diffusion of Bi along the Cu(111)–Ru(0001) coincidence boundary, coincidence lattice with 13:12 surface cells, θ = 16.1°, ε(Ru) = -2.7%, -2.7%
functional: RPBE
remark: the same calculation in r2SCAN missed its lab check; an idealized interface
relative energy of substitutional Bi, referenced to the most stable Bi state there: 0.00 eV
energy of the Bi_Cu–V_Cu pair relative to the most stable Bi state there: 0.20 eV

amorphous multicomponent oxide with In, Ga and Zn cations in a mole ratio of 1:2:1, O atom (bonded to 2 Ga and 1 Zn; to 2 Ga and 2 Zn without the defect; 2.73 Å from the defect) at an O vacancy holding two H (charge +2; as one H on metal and a hydroxyl; the missing O was bonded to 2 Ga and 1 Zn; nearest metals Ga at 1.6 Å, Zn at 2.7 Å, Ga at 2.8 Å, Ga at 2.8 Å and Ga at 3.1 Å)
functional: r2SCAN
remark: such values missed their lab check; a learned potential made the glass
C_Q(¹⁷O): 3.80 MHz
ηQ: 0.38

amorphous Si3N4 with 4.3 NH2 and 4.3 NH per nm², etch step (*N)3Si(NH2) + HCl(g) → (*N)2SiCl(NH2) + *NH (HCl breaking the Si-N back bond), at a site where one Si atom starts bonded to N at 1.73, N at 1.73, N at 1.79, N at 1.79 Å, 1.16 nm² cell
functional: r2SCAN+rVV10
remark: one patch of a glass that a learned potential made; one site of one small amorphous model; the saddle covers only a later part of the step; the surface is metastable, as it has a lower form
zero-point energy correction to the activation barrier, relative to the adsorbed state: 0.01 eV
ΔZPE of the transition state relative to the separated reactants: 0.16 eV

Ta at the Σ9 (111)/(-1-15)[1-10] asymmetric tilt grain boundary in fcc Cu, substitutional solute on the Cu site, 3.01 atoms nm⁻²
functional: LAK + Landauer transport
remark: the same calculation in r2SCAN missed its lab check on pure metals' clean boundaries; a lower structure may exist; the solute changed the boundary's structure; may not be converged
ΔγGB (specific resistance change from the clean GB): 0.3 fΩ m²
areal resistance: 0.446 fΩ m²
⟨R⟩ for electrons impinging from the (111) grain: 33.0 %
⟨R⟩ for electrons impinging from the (-1-15) grain: 33.7 %
G/A (Landauer): 0.7476 ×10¹⁵ S/m²

NiSi2 in Fm-3m, Ge on Si's site, rich limits set by the pure elements or spontaneous vacancies, ignoring other compounds
functional: optB86b-vdW on r2SCAN geometries
remark: not checked against measurements
solution energy of Ge under Ni-rich conditions, relative to bulk Ge: -0.09 eV
solution energy of Ge under Si-rich conditions, relative to bulk Ge: 0.40 eV

zinc-blende InP in F-43m, Fe on In's site, charge -1, spin 2, about D2d symmetry, nucleus: In with 4 P at 2.54 to 2.57 Å, 4.12 Å from the atom with the most spin, mean of 4 alike
functional: PBEsol on HSE06 geometries
remark: a mean over unlike nuclei or directions; another electronic state than HSE06's
∫(ρ↑ − ρ↓) dV over the atom's Voronoi cell: 0.011 electrons

borosilicate glass with an atomic ratio B:Si = 4:15 (modeled as Si30B8O72), reaction Si-O + H2 → Si-H + H-O of one molecule with one Si-O bond, scission of a representative 1.63 Å bond, with 4 O around the attacked silicon and 2 Si subtending 126° at the leaving oxygen
functional: r2SCAN on r2SCAN+rVV10 geometries
remark: not checked against measurements; the glass is a bond-switching model
initial-state energy (molecule next to the bond) referenced to the free gas and the bare glass: 0.02 eV

aqueous cleavage of the Si-As bond of SiF3-AsH2 (a cluster model of arsenic-doped silicon) by HF, with 3 extra explicit water molecules and 1 M etchant, via an associative route
functional: DLPNO-CCSD(T)/CBS//B3LYP-D4 plus ωB97M-V/SMD solvation
remark: this method missed its lab check; the change with temperature is unreliable
common logarithm of the transition-state theory (TST) rate per bond per second in 1 molar etchant at 80 °C: 2.5

pre-reactive complex for the protonolysis reaction HfF4 + CH3CH2OH → Hf(CH3CH2O)F3 + HF in the gas phase, S = 0
functional: PW6B95-D3(BJ)//ωB97X-D3(BJ)
remark: not checked against measurements
enthalpy at 298 K with respect to the infinitely separated reactants: -87.9 kJ mol⁻¹

amorphous gallium-zinc oxide (5:1 Ga:Zn), O atom (bonded to 2 Ga and 1 Zn; 2.97 Å from the defect) at an O vacancy (charge 0; the missing O was bonded to 3 Ga; nearest metals Ga at 1.6 Å, Ga at 1.7 Å, Ga at 2.3 Å, Ga at 3.2 Å and Ga at 3.3 Å)
functional: r2SCAN
remark: not checked against measurements; a learned potential made the glass; includes a lasting rearrangement of the glass; with the core hole its sign may differ
initial-state O 1s core-level shift (CLS) from the mean O binding energy in the defect-free film: -0.17 eV
O 1s binding energy shift without final-state effects, relative to the same atom in the absence of the defect: -0.01 eV

amorphous InGaZnO4 with a surface OH density of 6.9 nm⁻², band of the antisymmetric C-H stretch of CH2 bonded to C and O (3 modes per cell) at the reacting site after the step O-H* + Si(OEt)4 → O-Si(OEt)3* + EtOH, 1.2 nm² supercell
functional: r2SCAN+rVV10
remark: such values missed their lab check in r2SCAN+rVV10; one small patch, and a learned potential made the glass; the product may have lower forms
intensity-weighted band centre (harmonic): 3048 cm^-1
Morse-corrected vibrational frequency: 2916 cm^-1
ν̃_harm with H replaced by ²H: 2264 cm^-1

wurtzite AlN in P63mc, B on Al's site next to Mg on Al's site, charge -1, atom: Mg with 4 N at 2.01 to 2.07 Å, part of the defect
functional: PBEsol ΔSCF on r2SCAN geometries
remark: such values missed their lab check, which had only other elements; the frozen core may make Mg's shifts 10 to 20% too large
Mg 2p core-level binding energy shift relative to substitutional Mg on the Al site in charge state -1: 0.11 eV